Within r²SCAN+rVV10, the Pt(110)–antimonene monolayer interface (remark: the sheet didn't stay whole) is found to have a Wad (unrelaxed) of 3.77 J/m^2, an interlayer distance of 1.80 angstrom, a contact work function of 5.44 eV and a vacuum level with the sheet relative to that without it of -1.14 eV. cubic Ac(111) grown on cubic BAs(111)A, fit 2 was studied in r²SCAN+rVV10 (remark: this method failed a lab check: work of separation), where its interfacial work of separation equals 3.36 J/m^2. Within r²SCAN+rVV10, 1L-BiOI/1L-MoO₃ (remark: unreliable, as it has next to no gap) is found to have an interlayer binding energy of 8.28 meV Å⁻², an interlayer distance of 3.21 angstrom and an interfacial dipole step ΔV of -0.530 eV. Within r²SCAN+rVV10, P63/mmc Sm(0001) on F-43m BP(110) is found to have a shortest interatomic distance across the interface of 2.48 angstrom and an interface dipole barrier of -2.12 eV. Within r²SCAN+rVV10, the Ag(111)–CaSnO₃(001) (orthorhombic perovskite type) interface (remark: this method failed a lab check: a work of adhesion's change between two substrates) is found to have an interfacial work of separation of 1.00 J/m^2, an adhesion work (no more than twice the surface energy of the metal) of 1.00 J/m^2 and a contact angle (CA) of 101 degrees. cubic ZnTe(110) grown on trigonal MgAl₂C₂(0001) was studied in r²SCAN+rVV10, where its interfacial work of separation equals 0.547 J/m^2, its shortest interatomic distance across the interface equals 2.10 angstrom and its interface dipole barrier equals 1.05 eV. cubic PdAs₂(110) grown on cubic In₂O₃(110) was studied in r²SCAN+rVV10, where its shortest interatomic distance across the interface equals 1.76 angstrom and its interface dipole barrier equals 0.445 eV. orthorhombic CuTe(001) grown on tetragonal AlGaAs₂(100) [zincblende (110)] was studied in r²SCAN+rVV10 (remark: this method failed a lab check: work of separation), where its interfacial work of separation equals 0.277 J/m^2.